First-principles data

Rb2CsNbO4 [I-42m] by PBEsol (remark: doubtful) → hole mass (harmonic mean over directions) 2.877 m_e
MgCd$_2$HgTe$_4$ [P3m1] by r2SCAN → hole mass (harmonic mean over directions) 0.200 m_e, shear modulus (Hill average) 13.54 GPa, Young's modulus (Hill average) 36.46 GPa, elastic constant C11 58.95 GPa, elastic constant C12 32.91 GPa
C$_2$N$_4$O$_4$S$_3$ [C2/c], -1% biaxial strain in the (001) plane by LDA → hole mass (harmonic mean over directions) 5.979 m_e
Zr$_2$S$_3$Se, nanosheet by PBEsol → hole mass (harmonic mean over directions) 0.209 m_e
Ba$_3$PbW$_2$O$_6$F$_8$ [P1] by LDA (remark: doubtful) → hole mass (harmonic mean over directions) 4.849 m_e
C6H2F4O2 [P21/c], +3% biaxial strain in the (010) plane by HSE06+D3(BJ) (remark: doubtful) → hole mass (harmonic mean over directions) 3.095 m_e
ScAg3As2O8 [C2/m] by MS2 (remark: doubtful) → hole mass (harmonic mean over directions) 3.734 m_e
BaSrZr$_2$O$_6$ [Imm2], -2% uniaxial strain along [100] by AM05 (remark: doubtful) → hole mass (harmonic mean over directions) 2.344 m_e
MoS$_3$ [Pnma] by non-SCC DFTB+LJ (tight binding) (remark: doubtful) → hole mass (harmonic mean over directions) 1.746 m_e
La4PdO7 [C2/m], -4.5% uniaxial strain along [100], other dimensions held by PBEsol → hole mass (harmonic mean over directions) 1.883 m_e, energy relative to the unstrained cell 27.49 meV/atom, uniaxial stress, positive in tension -13.37 GPa
ZrPt$_2$Se$_6$ [P-31m] by rev-vdW-DF2 (remark: doubtful) → hole mass (harmonic mean over directions) 0.597 m_e
Sc$_2$S$_2$Se [Immm], +1.5% shear strain between [001] and [100] by r2SCAN → hole mass (harmonic mean over directions) 0.355 m_e, energy relative to the unstrained cell 0.748 meV/atom, shear stress 0.697 GPa
C10H14O4Pt [P-1], at 2 GPa by rVV10 (remark: doubtful) → hole mass (harmonic mean over directions) 1.800 m_e
Li2MgSnSe4 [I-4] by LDA → hole mass (harmonic mean over directions) 0.489 m_e
BAl$_6$P$_2$As$_5$ [Imm2], +1% biaxial strain in the (001) plane, other dimensions held by r2SCAN → hole mass (harmonic mean over directions) 0.313 m_e, energy relative to the unstrained cell 2.419 meV/atom, mean in-plane stress, positive in tension 1.820 GPa
CH4N2O [P21212] by TASK → hole mass (harmonic mean over directions) 3.142 m_e
Sb$_4$N$_6$S [Pnnm] by PBEsol → hole mass (harmonic mean over directions) 2.105 m_e, shear modulus (Hill average) 14.96 GPa, Young's modulus (Hill average) 38.67 GPa, Poisson's ratio (Hill average) 0.292, longitudinal speed of sound in a polycrystal 3.444 km/s
HfO$_2$, nanosheet by PBEsol → hole mass (harmonic mean over directions) 1.611 m_e, mean in-plane Young's modulus of the sheet 165.2 N/m
gamma-Ge$_3$N$_4$ [Fd-3m], -2.4% biaxial strain in the (110) plane, other dimensions held by r2SCAN → hole mass (harmonic mean over directions) 0.871 m_e, median energy of the optical transitions 8.975 eV, energy relative to the unstrained cell 25.05 meV/atom, mean in-plane stress, positive in tension -17.12 GPa
SrTa$_2$O$_6$ [P-31m] by HSE06 (remark: doubtful) → hole mass (harmonic mean over directions) 4.707 m_e
Ba2AuN [R-3m] by PBEsol (remark: doubtful) → hole mass (harmonic mean over directions) 0.437 m_e
As$_2$SeOBr$_2$ [Pm] by PBEsol → hole mass (harmonic mean over directions) 0.998 m_e
RbAu$_2$PSe$_4$ [I222], +1.5% biaxial strain in the (001) plane by r2SCAN+SOC → hole mass (harmonic mean over directions) 0.802 m_e, energy relative to the unstrained cell 1.904 meV/atom, mean in-plane stress, positive in tension 0.678 GPa
BeSnPAs [Cc] by SCAN → hole mass (harmonic mean over directions) 0.211 m_e
C8H6N2O2S4 [P-1], at 1 GPa by r2SCAN-L → hole mass (harmonic mean over directions) 0.816 m_e
MgLa$_2$GeO$_6$ [R-3], -2% biaxial strain in the (0001) plane by TASK (remark: doubtful) → hole mass (harmonic mean over directions) 1.700 m_e
C7H5Br2NO2 [P-1], -3% uniaxial strain along [001], other dimensions held by rVV10 → hole mass (harmonic mean over directions) 2.685 m_e, energy relative to the unstrained cell 0.791 meV/atom, uniaxial stress, positive in tension -0.752 GPa
MgHfO3 [P4mm] by vdW-DF2 (remark: doubtful: it relaxed to a cell whose proportions differ from the given one's by over 8%) → hole mass (harmonic mean over directions) 1.991 m_e
Be4FeSi [F-43m] by AM05 → hole mass (harmonic mean over directions) 1.588 m_e, shear modulus (Hill average) 170.7 GPa, Young's modulus (Hill average) 390.8 GPa, elastic constant C11 440.6 GPa, elastic constant C12 54.61 GPa
InO [P4$_1$2$_1$2] by HLE17 (remark: doubtful) → hole mass (harmonic mean over directions) 8.906 m_e
Sr$_4$CaO$_5$ [I4/m] by r2SCAN → hole mass (harmonic mean over directions) 0.892 m_e, shear modulus (Hill average) 63.19 GPa, Young's modulus (Hill average) 155.8 GPa, elastic constant C11 187.7 GPa, elastic constant C12 54.64 GPa
C$_2$H$_4$P$_4$ [Cc] by LDA → hole mass (harmonic mean over directions) 1.481 m_e